Computed values

| crystal | space group | case | functional | remark | result | lab value |
|---|---|---|---|---|---|---|
| Al3As2Sb | P3m1 | - | DFT-PBE | - | hole effective mass (harmonic mean over directions) 0.217 m_0 | - |
| hexagonal barium calcium tantalate (Ba<sub>3</sub>CaTa<sub>2</sub>O<sub>9</sub>) | P6<sub>3</sub>/mmc, #194 | - | AM05 | - | hole effective mass (harmonic mean over directions) 2.463 m_0 | - |
| monoclinic LaYTa<sub>2</sub>O<sub>8</sub> | C2, #5 | - | DFT-PBE | - | hole effective mass (harmonic mean over directions) 2.012 m_0 | - |
| trigonal MgZn<sub>5</sub>O<sub>6</sub> | P-3m1, #164 | under uniaxial strain of -2% in the [11-20] direction | WC | - | hole effective mass (harmonic mean over directions) 1.040 m_0; strain energy 3.012 meV per atom; longitudinal stress in uniaxial tension (+) or compression (−) -5.181 GPa | - |
| Zn3Pb5O8 | Imm2 | - | vdW-DF-C09 | doubtful: it relaxed to a cell whose proportions differ from the given one's by over 8% | hole effective mass (harmonic mean over directions) 1.140 m_0 | - |
| trigonal ordered In<sub>0.5</sub>Ga<sub>0.5</sub>P | P3m1, #156 | (0001) biaxial strain, ε<sub>∥</sub> = +4.5%, ε<sub>⊥</sub> = 0 | DFT-PBE | doubtful: the gap is so narrow that the bands may be inverted | hole effective mass (harmonic mean over directions) 0.080 m_0 | - |
| trigonal ordered Mg<sub>0.5</sub>Zn<sub>0.5</sub>O | P3m1, #156 | (0001) plane strained biaxially by +1% | revPBE | doubtful | hole effective mass (harmonic mean over directions) 0.803 m_0 | - |
| orthorhombic HfWO<sub>5</sub> | Pmn2<sub>1</sub>, #31 | (010) plane strained biaxially by +2% | DFT-PBE | - | hole effective mass (harmonic mean over directions) 3.334 m_0; strain energy 12.13 meV per atom; mean in-plane stress σ<sub>∥</sub> (positive = tensile) 6.445 GPa | - |
| LiNbO3-type ZnGeO3 | R3c | +1% biaxial strain in the (0001) plane | PBE+D3 | - | hole effective mass (harmonic mean over directions) 3.219 m_0; strain energy 2.606 meV per atom; mean in-plane stress σ<sub>∥</sub> (positive = tensile) 4.125 GPa | - |
| trigonal In<sub>4</sub>GaAlN<sub>6</sub> | P3m1, #156 | - | DFT (LDA) | doubtful: the gap is so narrow that the bands may be inverted | hole effective mass (harmonic mean over directions) 0.140 m_0 | - |
| ScAl2B3N6 | Amm2 | - | DFT (LDA) | doubtful | hole effective mass (harmonic mean over directions) 0.928 m_0 | - |
| trigonal ordered AlP<sub>0.5</sub>As<sub>0.5</sub> | P3m1, #156 | under +2.4% shear between [1-100] and [0001] | mBJ | - | hole effective mass (harmonic mean over directions) 0.400 m_0 | - |
| rhombohedral cadmium metastannate (CdSnO<sub>3</sub>) | R32, #155 | (0001) plane strained biaxially by +1.5% | DFT-PBEsol | doubtful | hole effective mass (harmonic mean over directions) 1.821 m_0 | - |
| tetragonal K<sub>2</sub>CaSiO<sub>4</sub> | I-42m, #121 | - | r2SCAN+rVV10 | - | hole effective mass (harmonic mean over directions) 2.690 m_0 | - |
| zincblende zinc(II) sulfide | F-43m, #216 | (001) plane strained biaxially by +1.6% | DFT-PBE | - | hole effective mass (harmonic mean over directions) 0.368 m_0; strain energy 2.760 meV per atom; mean in-plane stress σ<sub>∥</sub> (positive = tensile) 1.342 GPa | unstrained ZnS (zincblende, F-43m): hole mass = 0.59 m_e (300 K) |
| orthorhombic SbScS<sub>2</sub>Te | Imm2, #44 | - | DFT-PBEsol | - | hole effective mass (harmonic mean over directions) 0.722 m_0 | - |
| rhombohedral B<sub>6</sub>N<sub>5</sub>Sb | R32, #155 | - | GFN1-xTB (tight binding) | doubtful: it relaxed to a cell whose proportions differ from the given one's by over 8% | hole effective mass (harmonic mean over directions) 0.641 m_0 | - |
| triclinic Zr<sub>3</sub>Ge<sub>3</sub>Si<sub>6</sub>N<sub>16</sub> | P1, #1 | - | SCAN | doubtful | hole effective mass (harmonic mean over directions) 2.463 m_0 | - |
| orthorhombic SrAl<sub>2</sub>Se<sub>4</sub> | Cccm, #66 | same cell size and shape as SrGa<sub>2</sub>Se<sub>4</sub> | DFT-PBEsol | doubtful | hole effective mass (harmonic mean over directions) 0.677 m_0 | - |
| tetragonal BaMoS<sub>4</sub> | I4<sub>1</sub>/a, #88 | - | DFT (r2SCAN) | - | hole effective mass (harmonic mean over directions) 1.282 m_0 | - |
| InGa2AlAs4 | Pm | - | DFT-PBEsol | - | hole effective mass (harmonic mean over directions) 0.085 m_0 | - |
| Sr2ZrHfO6 | Amm2 | - | DFT (r2SCAN) | doubtful | hole effective mass (harmonic mean over directions) 1.373 m_0 | - |
| monoclinic Mo<sub>2</sub>SSe<sub>2</sub>Te | P2<sub>1</sub>/m, #11 | - | LAK | - | hole effective mass (harmonic mean over directions) 1.091 m_0 | - |
| monoclinic Zn<sub>3</sub>Al<sub>2</sub>SnO<sub>8</sub> | Cm, #8 | - | r2SCAN+D3(BJ) | doubtful | hole effective mass (harmonic mean over directions) 2.009 m_0 | - |